We ran r2SCAN+rVV10 on C15H9BrN2O3S in P-1 and found that its electron band mass is 5.20 mₑ.

When LiPuCl5 in C2/c is calculated with r2SCAN+rVV10, the electron band mass is 24.00 mₑ.

When C15H17N3O2 in P21 is calculated with r2SCAN+rVV10, the electron band mass is 2.80 mₑ.

When BaAuScTe3 in P21/m is calculated with r2SCAN+rVV10, the electron band mass is 0.47 mₑ.

We ran r²SCAN on Fr2CuF6 in I4/mmm and found that its electron band mass is 14.00 mₑ.

We ran r²SCAN on TiPN3 in Amm2 and found that its electron band mass is 0.92 mₑ.

We ran r²SCAN on Ag5GeO4 in P21/c and found that its electron band mass is 0.67 mₑ.

We ran r2SCAN+rVV10 on GdIBr in Pm and found that its electron band mass is 1.20 mₑ.

When CaMg3SiN4 in I41/a is calculated with r²SCAN, the electron band mass is 0.37 mₑ.

When Y3ZrO6 in R-3 is calculated with r²SCAN, the electron band mass is 2.00 mₑ.

When Ba3GaO5 in I4/mcm is calculated with HSE06, the electron band mass is 1.70 mₑ.

We ran r2SCAN+rVV10 on C10H24GaN3 in P-1 and found that its electron band mass is 1.60 mₑ.

We ran r2SCAN+rVV10 on LiAuIn2Se4 in I-42m and found that its electron band mass is 0.13 mₑ.

We ran r2SCAN+U on CoMnV4O12 in P1 and found that its electron band mass is 5.60 mₑ.

We ran r2SCAN+rVV10 on InGa7Sb8 in F-43m and found that its electron band mass is 0.03 mₑ.

When Rb2NiSnBr6 in Fm-3m is calculated with r2SCAN+U+rVV10, the electron band mass is 1.60 mₑ.